Calculated properties

| compound | space group | theory | mean electron mass [electron masses] |
|---|---|---|---|
| rhombohedral Ca₂ZrPbO₆ | No. 146 | MS-PBEl | 0.69 |